Task: estimate the DFT (LDA) result for SnSi3 (P-4m2) (-1.5% biaxial strain in the (001) plane).
Answer: computed band gap 0.00 eV

Q: What does PET-MAD-S 1.6 (machine-learned potential) give for orthorhombic Ti2W5 (Fmmm) (+0.75% [001] uniaxial strain)?
A: The volume is 16.1 Å³/atom.

Task: estimate the DFT-PBEsol result for hexagonal RuMoP (P-62m).
Answer: density 9.417 g/cm³, mean distance to the nearest neighbour 2.404 Å, lattice constant a 7.067 Å, lattice constant c 2.788 Å and mean distance from the Ru site to its 11 nearest neighbours 2.700 Å

Task: estimate the DFT (LDA) result for trigonal AlBN2 (P3m1) (+2% (0001) biaxial strain).
Answer: hole mass (harmonic mean over directions) 0.829 m_e